TaTiNbAu [P4mm], on the lattice of HfTiNbAu by HSE => calculated VBM–CBM gap 0.0 eV
PNO [Cc], (001)-plane biaxial strain: +1.5% by HSE => calculated VBM–CBM gap 6.7 eV
AgAlSiSe4 [I-4], +1% uniaxial strain along [001] by MS-B86bl => calculated VBM–CBM gap 2.1 eV
PbSi4C5 [Imm2] by GFN1-xTB (tight binding) => calculated VBM–CBM gap 1.8 eV
LaBiAl2O6 (lanthanum bismuth aluminum oxide) [R3], (0001) plane strained biaxially by +3%, remaining dimensions unchanged by DFT-LDA => calculated VBM–CBM gap 2.9 eV
SrAlAgSn2 [I-4m2] by r²SCAN => calculated VBM–CBM gap 0.0 eV
Ga2CS [I-42d], (100)-plane biaxial strain: -2.4% by GGA-PBEsol => calculated VBM–CBM gap 1.4 eV
MgV2Te4 [C2/m] by HSE12 => calculated VBM–CBM gap 0.0 eV
Zn2CdHgS3Se [Amm2], (100) plane strained biaxially by +2.25%, remaining dimensions unchanged by HSE => calculated VBM–CBM gap 1.4 eV
Mg4Se3O [P-43m], lattice fixed to that of Mg4Te3O by r²SCAN => calculated VBM–CBM gap 1.2 eV
Hf2Si (dihafnium silicide) [I4/mcm], (001)-plane biaxial strain: -1.2% by HSEsol => calculated VBM–CBM gap 0.0 eV
GaAl3B2As6 [P3m1] by HSE => calculated VBM–CBM gap 1.0 eV
Al5As4Sb [I-4], +1.6% uniaxial strain along [001] by BLYP => calculated VBM–CBM gap 1.6 eV
LuSF [P4/nmm] by HSE => calculated VBM–CBM gap 2.3 eV
VGaFe2 intermetallic [P4/mmm] by r2SCAN-L => calculated VBM–CBM gap 0.0 eV
Zr2NTe [P63/mmc] by r2SCAN+SOC => calculated VBM–CBM gap 0.0 eV